Computed values

[anisotropic Eliashberg theory in r2SCAN] Y2Zr6N7 (space group Fm-3m), spin-orbit: if heavy: superconducting temperature by anisotropic Eliashberg theory in r2SCAN, with any correction for spin-orbit coupling = 3.9 K
[anisotropic Eliashberg theory in r2SCAN] Mo4Ge3Si (space group R3), spin-orbit: if heavy: superconducting temperature by anisotropic Eliashberg theory in r2SCAN, with any correction for spin-orbit coupling = 9.8 K
[anisotropic Eliashberg theory in r2SCAN] Ti2MoC2N (space group P63/mmc), spin-orbit: if heavy: superconducting temperature by anisotropic Eliashberg theory in r2SCAN, with any correction for spin-orbit coupling = 20.9 K
[anisotropic Eliashberg theory in r2SCAN] Sc4Nb5C4N5 (space group P-3m1), spin-orbit: if heavy: superconducting temperature by anisotropic Eliashberg theory in r2SCAN, with any correction for spin-orbit coupling = 14.9 K
[anisotropic Eliashberg theory in r2SCAN] Sc2ZrBC3 (space group P4/mmm), spin-orbit: if heavy: superconducting temperature by anisotropic Eliashberg theory in r2SCAN, with any correction for spin-orbit coupling = 0.0 K
[anisotropic Eliashberg theory in r2SCAN] TiNb4O5 (space group P4/mmm), spin-orbit: if heavy: superconducting temperature by anisotropic Eliashberg theory in r2SCAN, with any correction for spin-orbit coupling = 1.4 K
[anisotropic Eliashberg theory in r2SCAN] Zr3TiN4 (space group P-3m1): superconducting temperature by anisotropic Eliashberg theory in r2SCAN, with any correction for spin-orbit coupling = 0.0 K
[anisotropic Eliashberg theory in r2SCAN] Nb4Mo2C5 (space group C2/m), spin-orbit: if heavy: superconducting temperature by anisotropic Eliashberg theory in r2SCAN, with any correction for spin-orbit coupling = 12.6 K